PF3 (Ama2), at 0.5 GPa by HSE06+D3(BJ) → volume 17.1 A^3/atom